compound  space group  system  theory  d<sub>NN</sub>(Cd–As) at q = 0 [Å]  Cd dopant offset from the lattice site at q = 0 [Å]  d<sub>NN</sub>(Cd–As) at q = -1 [Å]  Cd dopant offset from the lattice site at q = -1 [Å]
InAl3As4  P-43m  Cd on In's site, an ordered alloy  HSE06 hybrid DFT  2.58  0.05  2.60  0.01